Crystal	Space group	Functional	Volume [Å³/atom]
BaPbFe<sub>2</sub>O<sub>5</sub>	C2	DFT (r2SCAN)	17
CsCo<sub>4</sub>GaSe<sub>6</sub>	F222	DFT (r2SCAN)	32
Cs2AlF7	Cmmm	DFT (r2SCAN)	17
LaPdSn	P-62m	DFT (r2SCAN)	24